First-principles data

Crystal  Space group  Case  observed  Functional  Remark  Result
cerium hexaboride  Pm-3m, no. 221  -  ordered moment 0.7 μB (CaB6 type, for Ce, 1.3 K)  DFT-LDA  -  largest on-site spin moment 1.259 μB
NbTaZrSi6  P2, no. 3  -  -  PET-OMAD-S (machine-learned potential)  -  bulk modulus B0 153 GPa
Pt8GeSi3  P2/m  +0.5% biaxial strain in the (001) plane  -  PET-OMAD-S (machine-learned potential)  -  cell volume per atom 15.6 Å^3/atom
Sn3MgO4  -  2D sheet  -  r2SCAN meta-GGA  doubtful  E_vac − E_VBM 5.60 eV
Sc2YLaO6  R3, no. 146  -  -  GGA-PBEsol  -  a-axis lattice constant 5.779 Å; c 14.82 Å; mass density 4.809 g/cm3; average nearest-neighbor distance 2.137 Å
Pb4Nb2O9  P-3m1  at 8 GPa  -  r2SCAN meta-GGA  -  computed energy band gap 2.10 eV
boron arsenide  -  2D sheet  -  HSE06 hybrid DFT  -  conduction band minimum below the vacuum level 4.01 eV
zinc telluride  F-43m, no. 216  -  formation enthalpy -120 kJ/mol, or -0.624 eV/atom (zincblende (B3), 298 K)  MACE-MPA-0 (machine-learned potential)  -  E_form -0.50 eV atom⁻¹